formula & symmetry & method & formation energy from the elements [eV atom⁻¹] & observed \\
\hline
TaNb3As2P2 & Cm & DFT (PBE) & -0.84 & - \\
In2GaAs3 & Cm & DFT (PBEsol) & -0.22 & - \\
cubic ordered BaZr₀.₅Ti₀.₅O₃ & No. 225 & DFT (r2SCAN) & -3.56 & - \\
hexagonal NiTe & - & DFT-LDA & -0.07 & formation enthalpy -39 kJ/mol (298 K) \\